DFT results

- the reaction Mo(CH2CHCH2)4* → Mo(CH2CHCH2)3(CH2CHCH)* + H* on Mo(110): optB88-vdW//rev-vdW-DF2 (remark: the same calculation in rev-vdW-DF2 missed its lab check; the barrier may be too low, as DFT didn't follow the whole path) activation energy (Ea) relative to the adsorbed reactant state 0.61 eV, apparent activation barrier, referenced to the gas-phase reactant -1.55 eV
- the reaction CCHCCO* → CCHC* + CO* on Ru(10-15): optB88-vdW//rev-vdW-DF2 (remark: the same calculation in rev-vdW-DF2 missed its lab check) activation energy (Ea) relative to the adsorbed reactant state 0.36 eV